We ran r2SCAN's bands with HSE06's correction to the gap (with spin-orbit coupling) on Cs<sub>2</sub>SrSn<sub>4</sub> (P2<sub>1</sub>/m, monoclinic) (temperature: 300, doping: 20) and found that its theoretical band gap (+) or band overlap (−) with spin–orbit coupling is 1.18 eV. We ran r2SCAN on MoAl<sub>4</sub> (C2, monoclinic) and found that its net spin moment is 0.00 μB/atom.